Simulation summary

Ag$_2$TaNbO$_6$ (C2/m) by r²SCAN => density 6.82 g/cm³, energy above competing phases -3 meV/atom, cohesive energy 5.88 eV/atom
Rb$_3$Au$_7$ (Cmmm), wavelength: 633, thickness: 10 by PBEsol, from the optical spectrum => plasma energy of the free electrons 3.54 eV
BaMo$_2$P$_2$ (I4/mmm) by r²SCAN => net moment 0.0 μB per atom
AgCd2TaF6 (P-31m) by r2SCAN, for the best-conducting or the mean polarisation => energy of the lowest plasmon for the best-conducting or the mean polarisation 3.48 eV